DFT results

| compound | space group | system | functional | remark | result |
|---|---|---|---|---|---|
| ZrSiO4 | I41/amd | N on O's site next to a vacancy of O, charge 0, spin 1/2, about Cs symmetry, nucleus: Si with 4 O at 1.63 to 1.65 Å, 5.54 Å from the atom with the most spin | hybrid DFT (HSE06) | this charge is never the stable one; the isotropic part lacks core polarization | isotropic ²⁹Si hyperfine coupling a -11.2 MHz; axial ²⁹Si hyperfine coupling b (A∥ = a + 2b) -0.47 MHz |
| 2H-aluminium nitride | - | Ti_Al-Li_Al complex, charge -2, spin 1/2, about Cs symmetry, nucleus: Al with 4 N at 1.83 to 1.90 Å, 2.95 Å from the atom with the most spin, mean of 2 alike | r2SCAN on HSE06 geometries | the isotropic part lacks core polarization | isotropic ²⁷Al hyperfine coupling a 14.0 MHz; axial ²⁷Al hyperfine coupling b (A∥ = a + 2b) 0.52 MHz |
| zinc blende gallium monophosphide | #216 | v_Ga-O_P complex, charge -2, C3v symmetry, local vibrational mode: the 2nd highest of 2, in a phonon gap | DFT (r2SCAN) | its lab check passed, but had no case like this; the cell may be too small | isotope shift of the harmonic wavenumber (¹⁸O in place of ¹⁶O at the defect's O) -9.6 cm-1 |
| non-crystalline Ga-Zn oxide of metal composition Ga:Zn = 1:5 | - | O atom (of those within 4 Å) whose 1s level changes most at an O vacancy (charge 0) | HSE06 ΔSCF on r2SCAN geometries | not checked against measurements; a learned potential made the glass; some sites include a lasting rearrangement of the glass | core-level O 1s binding-energy shift (relative to its element's mean in the defect-free film, mean over 28 sites) -0.19 eV; core-level O 1s binding-energy shift (relative to its element's mean in the defect-free film, lowest of 28 sites) -0.90 eV; core-level O 1s binding-energy shift (relative to its element's mean in the defect-free film, highest of 28 sites) 0.59 eV; scatter (1σ) of the core-level O 1s binding-energy shift (over 28 sites) 0.36 eV; core-level O 1s binding-energy shift (relative to its element's mean in the defect-free film, mean over the 8 sites where it's bonded to 1 Ga and 2 Zn) -0.31 eV; core-level O 1s binding-energy shift (relative to its element's mean in the defect-free film, mean over the 6 sites where it's bonded to 1 Ga and 3 Zn) 0.20 eV |
| gaseous YCp2Br | - | name: bromobis(cyclopentadienyl)yttrium | ωB97X-D3(BJ) | - | shortest Y-C distance (center to ligand) 2.591 Å; longest Y-C distance (center to ligand) 2.603 Å; Y-Br distance 2.644 Å; smallest Br-Y-Cp angle 113 degrees; largest Br-Y-Cp angle 114 degrees; Cp-Y-Cp angle 133 degrees |
| atomic I adsorbed on Ru(0001) precovered with 1.3 dmpd per nm² | - | 1.59 nm² cell, dmpd: 2,4-dimethylpentadienyl | rev-vdW-DF2 | - | net Bader charge on the adsorbate -0.22 e; work function change on adsorption -0.07 eV; highest harmonic wavenumber of the adsorbate 123 cm-1 |
| t-phase ZrO2 (P42/nmc) with 6.25% La (cation-site basis) and 1.56% compensating O vacancies (O-site basis) | - | clamped to the polar phase's (001) plane at -2% biaxial strain, in its own lowest orientation, one quasi-random Zr30La2O63 cell | DFT (r2SCAN) | the same calculation in r2SCAN+rVV10 missed its lab check; the tetragonal cell has distorted in this method | energy relative to the polar Pca21 film -2.7 meV per formula unit |
| non-crystalline In-Ga oxide of metal composition In:Ga = 1:1 | - | In atom (bonded to 5 O at 2.07 to 2.25 Å) (the higher in coupling of 2 such), defect-free, quenched sample 8 | r2SCAN with semicore states | such values missed their lab check, which had only other elements; a learned potential made the glass | quadrupole coupling C_Q of ¹¹⁵In 333 MHz |
| amorphous In-Ga-Zn oxide (In:Ga:Zn = 3:2:1) | - | In atom (bonded to 5 O and 1 H; to 6 O without the defect; 1.95 Å from the defect) at an O vacancy holding one H (charge -1; as H on metal; the missing O was bonded to 2 In and 1 Ga; nearest metals In at 1.9 Å, In at 2.1 Å, Ga at 2.4 Å, Ga at 3.3 Å and Ga at 3.4 Å) | HSE06 on r2SCAN geometries | such values missed their lab check, which had only other elements; a learned potential made the glass; it may ionize in a larger cell; metals trap two of the electrons, and in HSE06 such forms are almost never as stable as charge +1 | quadrupole coupling C_Q of ¹¹⁵In 93 MHz |
| reaction Mo(PhEt)2* → Mo(PhEt)* + PhEt* on Mo(321) precovered with 5.4 CO per nm² | - | 1.67 nm² cell, PhEt: ethylbenzene | optB88-vdW//rev-vdW-DF2 | the same calculation in rev-vdW-DF2 missed its lab check on clean surfaces' barriers | energy of the transition state relative to the gas-phase reactant -3.96 eV; energy of the transition state less that on the clean surface, both relative to the gas 1.31 eV |
| a-In–Ga–Zn–O with cation ratio In:Ga:Zn = 5:1:3 | - | In atom (bonded to 5 O; 3.99 Å from the defect) at an O vacancy holding one H (charge -1; as H on metal; the missing O was bonded to 4 In; nearest metals In at 1.8 Å, In at 1.9 Å, In at 2.1 Å, In at 2.8 Å and Ga at 3.7 Å) | DFT (r2SCAN) | such values missed their lab check, which had only other elements; a learned potential made the glass; it may ionize in a larger cell; metals trap two of the electrons, and in HSE06 such forms are almost never as stable as charge +1 | quadrupole coupling C_Q of ¹¹⁵In 271 MHz; field-gradient asymmetry η 0.11 |
| complexation equilibrium [Ba(H2O)9]²⁺(aq) + C6H5O7³⁻(aq) ⇌ [Ba(C6H5O7)(H2O)5]⁻(aq) + 4 H2O | - | ligand, in any protonation state: citrate | r2SCAN-D4/SMD//B3LYP-D4 with no outer waters | the same calculation in ωB97M-V/SMD missed its lab check; the method's mean absolute error on like measurements is 10.1 log units | log10 of the binding constant at 25 °C 12.1 |
| pristine GaN(10-10) | - | etch step (*N)2(*NH)GaF → the surface without it + GaF(g) (GaF leaving; once the site has reacted with 1 HF), 0.99 nm² cell | HSE06-D3(BJ)//r2SCAN+rVV10 | it's only for a move to another site; the saddle may be that of another motion | computed gap of the thin slab with its surface states (at the transition state) 2.52 eV |
| Hf | P63/mmc | in tension along [10-10], other stresses relaxed | RPBE | - | true tensile stress (at 1% tensile strain) 1.41 GPa; true tensile stress (at 2.5% tensile strain) 3.36 GPa; true tensile stress (at 5% tensile strain) 6.18 GPa |
| Si(001)-(2×1) surface terminated with hydrogen except at the reaction site | - | band of the Ge-B stretch of BH2 bonded to Ge and Si (mixed with the Si-B stretch of BH2 bonded to Ge and Si; one mode per cell) at the reacting site after the step B2H6(g) → BH3* + BH3(g) (at the two atoms of one dimer (bare Si and bare Ge)), 2.4 nm² cell | r2SCAN+rVV10 | the product may have lower forms | harmonic wavenumber 507 cm-1; harmonic wavenumber with D in place of H 476 cm-1 |
| HfZrO4 | Pc | Sr on Hf's site next to Sr on Hf's site, polar orthorhombic phase, Hf and Zr in alternate (001) planes, charge -1, spin 1/2, about C1 symmetry, nucleus: Zr with 7 O at 2.02 to 2.29 Å, 3.99 Å from the atom with the most spin | PBEsol on HSE06 geometries | this charge is never the stable one; the isotropic part is numerically unsure by about 3 MHz; the isotropic part lacks core polarization | isotropic ⁹¹Zr hyperfine coupling a -13.9 MHz |